Formula & Symmetry & Theory & Result \\
\hline
ordered Zr$_{0.75}$Ti$_{0.25}$As$_{0.5}$P$_{0.5}$ & P3m1 & DFT (r2SCAN) & C$_{abs}$/V of a small sphere in water (400–700 nm) 14 μm²/μm³; C$_{abs}$/V of a small sphere in water (700–1350 nm) 5.8 μm²/μm³ \\
V3AuN & Pm-3m & DFT (r2SCAN) & unsigned quadrupole coupling constant (QCC) of N 0.049 MHz; N NQR frequency ν$_{NQR}$ (highest line) 0.037 MHz \\
Ba$_{2}$Ir$_{2}$Ga & C2/c & DFT (r2SCAN) & unscreened Drude plasma frequency ħω_p 2.59 eV; unscreened plasma energy (minimum over polarisation directions) 2.07 eV; lowest volume plasmon energy E$_{p}$ 11.19 eV; percentage of solar radiation absorbed by an opaque slab 52 %; T$_{lum}$ (film thickness 10 nm) 26 %; energy width ΔE of the hyperbolic window 0.00 eV \\
MnNiZn$_{2}$ & I4/mmm & DFT (r2SCAN) & J$_{s}$ 0.91 T; spin polarization at E$_{F}$ -17 % \\
EuCmV2O8 & I-4m2 & DFT (r2SCAN) & energy above the ground-state hull 4 meV/atom; cohesive energy 6.24 eV/atom; theoretical density 6.17 g/cm^3; total magnetic moment 0.00 μB per formula unit \\
RbNH2SO3 & Pbca & DFT (r2SCAN) & ΔE$_{f}$ -1.24 eV/atom \\
Ba6Ag5In & Immm & DFT (r2SCAN) & V/N 34.9 Å3/atom \\
La$_{2}$TeI$_{2}$ & R-3m & r²SCAN+rVV10 & unscreened Drude plasma frequency ħω_p 2.71 eV; unscreened plasma energy (minimum over polarisation directions) 0.22 eV; lowest volume plasmon energy E$_{p}$ 10.48 eV; plasmonic quality factor −ε$_{1}$/ε$_{2}$ at 633 nm 0.05; percentage of solar radiation absorbed by an opaque slab 64 %; T$_{lum}$ (film thickness 10 nm) 68 % \\